Compound	Space group	Theory	Result
Li2Cd2PSb	R3m	TPSS	calculated Eg 0.0 eV
Sn3S4Se2	P3m1	rVV10	electron band mass 0.33 mₑ
RbClF	I4/mmm, #139	TPSS	average volume per atom 27 Å3/atom
Pb₃S₂Se	C2/c, #15	rev-vdW-DF2	average volume per atom 28 Å3/atom